TaVSe5 (No. 6); PET-MAD-S 1.6 (machine-learned potential) (remark: without LO-TO splitting); ω_max(Γ): 358 cm⁻¹
Li2TaSbO6 (No. 146); DFT (PBE); CBM effective mass: 0.68 m₀
HfZrAs3Se (No. 99), under biaxial strain of +3% in the (110) plane, other dimensions fixed; DFT (r2SCAN); density of electronic states g(E) within roughly 0.2 eV on either side of the Fermi level: 0.175 states/eV per atom
rock-salt silver chloride, under biaxial strain of +2% in the (001) plane, other dimensions fixed; DFT-LDA; calculated lowest direct bandgap: 2.991 eV [experiment: unstrained AgCl (Fm-3m): smallest direct gap = 5.15 eV]
CaCuOSe (No. 63); MACE-MPA-0 (machine-learned potential) (remark: doubtful: it relaxed to a cell whose proportions differ from the given one's by over 8%); formation energy: -1.42 eV/atom
Ba3Ru2CrO9 (P63/mmc); PBE+U; formation energy: -2.40 eV/atom
HfRhGe (No. 189); DFT (PBEsol); density of electronic states g(E) within roughly 0.2 eV on either side of the Fermi level: 0.663 states/eV per atom
SnSiO4 (No. 3), (001) in-plane biaxial strain of -2%; DFT-LDA; calculated lowest direct bandgap: 2.570 eV
Pt3NiGe2Si2 (No. 6), (001) in-plane biaxial strain of -3%; DFT (PBEsol); density of electronic states g(E) within roughly 0.2 eV on either side of the Fermi level: 0.320 states/eV per atom; strain energy Es: 21.88 meV atom⁻¹; average in-plane stress (tensile positive): -7.948 GPa
Sc4AlN5 (No. 12); DFT (PBEsol); wavenumber of the lowest-lying optical phonon at the Brillouin zone centre (negative if imaginary): 205.2 cm⁻¹
HfZr3O8 (No. 25), (010) in-plane biaxial strain of +1%; DFT (PBE); calculated energy gap: 4.14 eV
InGaAlN3 (P3m1), -1.2% uniaxial strain along [0001]; HSE06@PBE; calculated energy gap: 2.03 eV
Nb5Te4 (No. 87); DFT (r2SCAN); formation energy: -0.45 eV/atom
AlB2-type TaB2 (P6/mmm), +0.75% biaxial strain in the (0001) plane; DFT (PBEsol) (remark: without LO-TO splitting); ω_max(Γ): 786 cm⁻¹
perovskite CdVO3 (Pnma); MACE-MPA-0 (machine-learned potential); volume: 11.2 A^3/atom
Na3LiBrCl3 (No. 46); DFT (PBE) (remark: doubtful); harmonic mean of the directional hole effective masses: 2.156 m₀